Simulation summary

Formula & Symmetry & Case & Method & Result & experiment \\
\hline
intermetallic MnCrGa$_2$ & Fm$\bar{3}$m & - & LDA & lattice constant a 5.837 Å; density 8.227 g/cm³; mean distance to the nearest neighbour 2.528 Å; shortest distance between two atoms 2.528 Å & - \\
zinc-blende magnesium selenide & - & - & PBEsol & lattice constant a 5.936 Å; density 3.279 g/cm³; mean distance to the nearest neighbour 2.570 Å; shortest distance between two atoms 2.570 Å & MgSe (rock salt, Fm-3m): density = 4.21 g/cm³ \\
ordered Mg$_{0.5}$Cd$_{0.25}$Zn$_{0.25}$O & P3m1 & - & PBE & lattice constant a 3.362 Å; lattice constant c 10.91 Å; density 4.514 g/cm³; mean distance to the nearest neighbour 2.013 Å; shortest distance between two atoms 1.980 Å & - \\
CdHgS2 & P3m1 & P substituting for S (next to 1 Cd and 3 Hg), 1 in 18 & PBEsol & lattice constant a 4.140 Å; lattice constant c 6.766 Å; mean distance from the doped site to its 4 nearest neighbours 2.453 Å; change in volume per atom -0.175 % & - \\
lithium bismuthate (LiBiO$_3$) & R$\bar{3}$c & - & PBEsol & lattice constant a 5.406 Å; lattice constant c 14.25 Å; density 7.289 g/cm³; mean distance to the nearest neighbour 1.947 Å; shortest distance between two atoms 1.904 Å & - \\
Ag3Al4 & I4/mmm & - & r²SCAN & lattice constant a 2.856 Å; lattice constant c 28.19 Å & - \\
ordered Hf$_{0.5}$Zr$_{0.5}$O$_2$ & P$\bar{4}$m2 & N$_\text{O}$ (10-fold site), 6.25% N substitution & LDA & lattice constant a 3.568 Å; lattice constant c 5.062 Å; mean distance from the doped site to its 10 nearest neighbours 2.421 Å; change in volume per atom 0.647 % & - \\
elemental tin (Sn) & Cmce & - & PBE & lattice constant a 10.41 Å; lattice constant b 6.646 Å; lattice constant c 6.472 Å & - \\
HfSF$_2$ & P4/mmm & - & r²SCAN & lattice constant a 4.133 Å; lattice constant c 4.837 Å & - \\
ordered In$_{0.75}$Ga$_{0.25}$S & P3m1 & Sn$_\text{In}$ (site 1 of 3), substitution level 1/12 & PBE+D3(BJ) & lattice constant a 3.810 Å; lattice constant c 16.06 Å; mean distance from the doped site to its 4 nearest neighbours 2.629 Å; change in volume per atom -0.014 % & - \\
thorium aluminum carbide ThAl$_4$C$_4$ & I4/m & Hg$_\text{Al}$, substitution level 1/12 & r²SCAN & lattice constant a 8.298 Å; lattice constant c 3.357 Å; mean distance from the doped site to its 4 nearest neighbours 2.319 Å; change in volume per atom 2.609 % & - \\
intermetallic Ag$_5$CuSn$_2$ & Pmm2 & Ge$_\text{Sn}$ (site 1 of 2), 25% Ge substitution & PBEsol & lattice constant a 4.663 Å; lattice constant b 5.793 Å; lattice constant c 5.083 Å; mean distance from the doped site to its 12 nearest neighbours 2.878 Å; change in volume per atom -1.867 % & - \\
CaFCl & P6$_3$/mmc & - & r²SCAN & lattice constant a 3.893 Å; lattice constant c 8.260 Å; density 2.897 g/cm³; mean distance to the nearest neighbour 2.516 Å; shortest distance between two atoms 2.247 Å & - \\
Ca3Au3PSb2 & P-6 & - & PBEsol & lattice constant a 7.289 Å; lattice constant c 4.288 Å & - \\
Cr3Si & Pm-3n & V substituting for Cr, 1 in 24 & PBEsol & lattice constant a 4.471 Å; mean distance from the doped site to its 14 nearest neighbours 2.606 Å; change in volume per atom 0.439 % & - \\
ordered PtS$_{1.5}$Te$_{0.5}$ & P3m1 & - & PBE+D3(BJ) & lattice constant a 3.705 Å; lattice constant c 9.398 Å & - \\